DFT results

At the RPBE//rev-vdW-DF2 level, cyclo[CH(CH2CH3)CH2CH2CH2CH2]* → cyclo[C(CH2CH3)CH2CH2CH2CH2]* + H* on Ru(0001) shows an Ea,app (from the gas-phase reactant) of 1.83 eV. According to rev-vdW-DF2, SiH4* → SiH3* + H* on Mo(110) precovered with 7.1 F/nm² (supercell area of 1.12 nm²) (remark: this method missed its lab check on clean surfaces' barriers; the layer rearranges into a higher form than its reference, and a lower one may exist) has an Ea,app (from the gas-phase reactant) of -1.78 eV.